First-principles data

* CsCl-type CsBr (Pm-3m), (110) surface, 15.0 Å film: SCAN EA 0.73 eV
* BaCoO2 (P3121): DFT-LDA magnetic moment per atom 0.75 μB per atom
* CdHfAs2O8 (I-4m2), (100) surface, 10.3 Å film: DFT (PBEsol) EA 4.98 eV
* triclinic Ba₄SiGe₃O₁₂ (P1): rigid-ion Morse (force field) isotropic shear modulus μ (Hill approximation) 17.88 GPa, Hill Young's modulus EH 45.80 GPa, maximum zone-centre vibrational frequency of the computational cell 952.3 1/cm, mixing enthalpy with respect to P212121 BaGeO₃ and P212121 BaSiO₃ 1.600 meV/atom, Poisson's ratio (Hill) 0.281, polycrystalline longitudinal sound velocity 3.523 km/s
* cubic elemental sulfur (Pm3̄m): optB88-vdW electronic DOS in a window of about ±0.4 eV centered on the Fermi energy 0.519 states/eV per atom
* SnSb2Te4 (R-3m): HSEsol computed lowest direct band-gap energy E_dir 0.223 eV
* CaCu5-type LaCu₅: LDA (VWN) electronic DOS in a window of about ±0.4 eV centered on the Fermi energy 0.614 states/eV per atom
* zinc-blende gallium mononitride (110) (F4̄3m), 11.3 Å film: HSE06@PBE EA 3.85 eV [observed: GaN (P63mc): electron affinity = 4.1 eV (n-type)]